Calculated properties

* [Al(N(CH3)2)2(acac)](ad) → [Al(N(CH3)2)(acac)](ad) + N(CH3)2(ad) on Al3Sc(111) (Al/Sc termination), acac: acetylacetonate: RPBE//rev-vdW-DF2 (remark: the reactant is unbound in this method, so this means little) barrier height from the adsorbed reactant to the transition state 0.35 eV
* rutile TiO2 with 1 Ca for Ti and 2 Ta for Ti in 8 formula units, lowest arrangement found, stress-free, space group Cm, the ideal rutile cell's axes a ≤ b: GGA-PBEsol (remark: not checked against measurements; the cell is polar, so this may be a frozen ferroelectric's response; undoped rutile TiO2 comes out much too soft; includes local shifts around the defects) ionic polarisation (point-charge model, formal valences) 12.7 μC/cm²
* amorphous SiO2 with 4.1 OH/nm², reaction [C2F3O2]* + Hf(NMe2)4 → NMe2* + [C2F3O2]Hf(NMe2)3 (Hf(NMe2)4 = tetrakis(dimethylamido)hafnium) at a full inhibitor layer of CF3COOH (bound by CF3COOH + OH* → C2O2F3* + H2O; 3.4 per nm²), at a gas pressure of 10 Pa, in a 1.45 nm² simulation cell: transition-state theory on optB88-vdW//r2SCAN+rVV10 (remark: not checked against measurements; a higher saddle may lie on the way; from a constrained structure, not a true saddle; one patch of a glass that a learned potential made; the by-product is still bonded; the slab has a lower form; with estimated vibrations) common logarithm of the rate coefficient for the reverse process (per second) at 250 °C 8.1
* diamond cubic silicon [Fd-3m], I_{Si}, +1 charge state, 1 × 10²⁰ defects per cm³, excluding phonon scattering by free carriers: HSE06 (partly with r2SCAN force constants) + T-matrix and Boltzmann transport (remark: the same calculation in r2SCAN missed its lab check on dopants that give free carriers; rough, as its electronic state depends on the k-points) avg. phonon-defect scattering rate (ΔIFC only, f = 1 THz) 0.43 ns⁻¹, avg. phonon-defect scattering rate (ΔIFC only, f = 1.5 THz) 2.5 ns⁻¹, avg. phonon-defect scattering rate (ΔIFC only, f = 2 THz) 10 ns⁻¹, avg. phonon-defect scattering rate (ΔIFC only, f = 3 THz) 240 ns⁻¹, avg. phonon-defect scattering rate (ΔIFC only, f = 4 THz) 160 ns⁻¹, avg. phonon-defect scattering rate (ΔIFC only, f = 6 THz) 140 ns⁻¹
* amorphous HfO2 with 6.7 OH/nm², reaction MoO2Cl2 → MoO2Cl* + Cl* at a full inhibitor layer of acetylacetone (enol) (bound by Hacac + OH* → C5H7O2* + H2O; 3.3 per nm²), less one molecule per cell,, 1.19 nm² supercell: rev-vdW-DF2//r2SCAN+rVV10 (remark: not checked against measurements; one patch of a glass that a learned potential made) ΔEr for forming the adsorbed products from the non-interacting reactants -0.89 eV
* gas-phase dissociative ionization e⁻ + LaCl2(NHMe) → LaCl2⁺ + NHMe + 2 e⁻: CCSD(T)//ωB97X-D3(BJ) (remark: not checked against measurements) 0 K thermochemical threshold energy 9.92 eV
* the gas-phase dissociative electron attachment e⁻ + GaCl2Br → GaClBr⁻ + Cl: ωB97M-V//ωB97X-D3(BJ) (remark: not checked against measurements) 0 K thermochemical threshold energy 0.93 eV
* alpha-gallium nitride, W_{Ga}, overall spin moment 1 μB when the defect charge is +2, 2 μB when it is +1: HSE (remark: such energies were too low in their lab check) vertical luminescence energy for conduction-band electron capture, initial defect charge +2 0.68 eV, vertical defect-to-conduction-band transition energy, initial charge +1 1.94 eV, vertical transition energy for radiative hole capture, initial charge state +1 1.27 eV, E_abs for hole photoemission to the valence band from q = +2 (vertical) 2.54 eV
* an isolated pair of neutral B and La atoms, lowest electronic state found, classical scattering by the repulsive part of the potential, by centre-of-mass energy: scalar-relativistic PBE0 (remark: not checked against measurements) σMT(E = 100 eV) 2.84 Å², σMT(E = 300 eV) 1.58 Å², σMT(E = 1000 eV) 0.726 Å², σMT(E = 3000 eV) 0.309 Å²
* gaseous 2,2,6,6-tetramethyl-3,5-heptanedione (enol) (Hthd), O atom (bonded to C; accepting an H bond from O), isolated gas-phase molecule: RPBE ΔSCF on r2SCAN+rVV10 geometries O 1s binding energy (referenced to the vacuum level, calibrated to one measured line) 536.85 eV, O 1s CLS relative to O coordinated to 2 H in an isolated H2O molecule -3.05 eV
* gas-phase bond fission of SFCl yielding SF + Cl: PBE0-D3(BJ)//ωB97X-D3(BJ) (remark: not checked against measurements) bond dissociation energy (BDE) at 0 K 2.84 eV
* third transition state in the aqueous cleavage of the Si-Si bond of Si(OH)3-SiH3 (a cluster model of silicon) by F⁻, 3 further explicit waters, etchant at 1 mol/L, associative path; at this point: H transfer: ωB97M-V/SMD//B3LYP-D4 central Si atomic charge (IAO) 1.96 e, leaving Si atom charge (IAO) -0.05 e
* hexagonal silicon carbide [P6_3mc], single Shockley stacking fault (3,1) on (0001), 4H, Zhdanov sequence towards the Si face, in-plane biaxial compression of 2%, periodic images of the fault 51 Å apart: HSE06 on r2SCAN geometries (remark: not checked against measurements; a shift away from the gap comes only from the repetition) calculated band-gap shrinkage 0.154 eV, ΔEv relative to the perfect crystal -0.003 eV, conduction band minimum relative to that of the pristine bulk -0.157 eV
* O vacancy in the near-interface region of SiO2 on polar-face 4H-SiC, 0.9 Å into the amorphous SiO2 from interface 1, the Si face, (0001), of 4H-SiC against SiO2, total charge 0, reaction: Si-Si + H2O → Si-OH + H-Si: HISS (remark: one path at one site in one model; the bonds that change differ from those named; an end point may not be fully relaxed; not checked against measurements) energy change from the isolated neutral site and gaseous H2O to the initial state -0.23 eV, final-state energy relative to the isolated neutral site and gas-phase H2O -0.71 eV
* amorphous InGaZnO4, O atom (bonded to 1 In and 2 Ga; 2.91 Å from the defect) at an O vacancy (charge +2; the missing O was bonded to 2 In and 1 Ga; nearest metals In at 2.3 Å, Ga at 2.9 Å, In at 3.0 Å, Ga at 3.7 Å and Ga at 3.8 Å): HSE06 on r2SCAN geometries (remark: such values missed their lab check; a learned potential made the glass) ¹⁷O quadrupolar coupling constant C_Q 6.21 MHz
* N on O's site in amorphous In-Ga-Zn oxide (In:Ga:Zn = 5:1:6), at an O site originally bonded to Zn at 1.91 Å, Zn at 1.93 Å, Zn at 1.94 Å, Zn at 1.98 Å: HISS (remark: a learned potential made the glass; not checked against measurements, and a related check on crystals missed; a single hole may be bound too weakly; one site in one model) (+1/0) defect level below the bottom of the conduction band 1.67 eV, (0/-1) defect level below the bottom of the conduction band 1.24 eV, (+1/0) defect level above the top of the valence band 1.36 eV, (0/-1) defect level above the top of the valence band 1.80 eV
* gas-phase dissociative ionization e⁻ + Se(SiMe3)F → Se(SiMe3) + F⁺ + 2 e⁻: CCSD(T)//ωB97X-D3(BJ) (remark: not checked against measurements) 0 K thermochemical threshold energy 20.65 eV
* gaseous WF5(NEtMe), name: (ethylmethylamido)pentafluorotungsten: B2GP-PLYP-D3(BJ)//ωB97X-D3(BJ) (remark: not checked against measurements) first vertical ionization energy 10.14 eV, vertical electron affinity 2.01 eV, adiabatic electron affinity (EA_a) 2.43 eV, vertical detachment energy (VDE) of the anion 2.76 eV
* loss of one H atom from adsorbed CH2CH2I to the Ni(111) surface, leaving CH2CHI* and H*: harmonic transition-state theory on r2SCAN+rVV10//rev-vdW-DF2 (remark: the same calculation in rev-vdW-DF2 missed its lab check on barriers; the path may rise further; only an estimate, as no saddle converged; a reactant or product has no intact minimum; further bonds break past the saddle) log10(kf/s⁻¹) at 200 °C 11.8, log10(kf/s⁻¹) at 300 °C 11.9, log10(kf/s⁻¹) at 400 °C 11.9
* aqueous [Pt(C3H4N2)(OH)(H2O)2]⁺, square planar, singlet, ligand bound by 1 ring N, protonated at ring N; ligand, in any protonation state: imidazole: ωB97M-V/SMD//B3LYP-D4 with no outer waters WBI(Pt–N_ring) 0.51, Wiberg bond order of the Pt–hydroxide bond 0.56, lowest Pt–OH2 Wiberg bond index 0.27, greatest Pt–Ow Wiberg index among the water ligands 0.28
* MoOCl4 adsorbed on bare Rh(111), coverage 1.01 per nm², intact: r2SCAN+rVV10 (remark: this method missed its lab check; at best metastable, as a reacted form is lower in r2SCAN+rVV10) ΔE_ads (negative means binding) -3.78 eV
* gas-phase dissociative electron attachment e⁻ + Co(CO)(NO)(SMe2) → Co(CO)(SMe2) + NO⁻: B2GP-PLYP-D3(BJ)//ωB97X-D3(BJ) (remark: not checked against measurements; spin-contaminated; an electronic state is unsure) 0 K thermochemical threshold energy 2.19 eV
* reaction Ru(PhEt)(chd)* → Ru(cyclo[C(CHCH3)CHCHCHCHCH])(chd)* + H* on Ru(10-11), PhEt: ethylbenzene, chd: 1,3-cyclohexadiene: RPBE//rev-vdW-DF2 (remark: this method puts whole depositions too far uphill) reaction energy for separately adsorbed reactants and products -2.03 eV
* polar o-Hf0.5Zr0.5O2 with 6.25% of the cations replaced by Y and 1.56% of the O sites left vacant as compensation, biaxially strained (+1%) (111) film, single Hf15Zr15Y2O63 SQS, coherent polarization reversal by exchange of the polar and nonpolar spacer layers: LDA (remark: the same calculation in r2SCAN+rVV10 missed its lab check; real films switch at far lower fields) intrinsic coercive field from the maximum slope of the switching path, forward 8.8 MV/cm, intrinsic Ec from the steepest slope of the path (backward) 6.5 MV/cm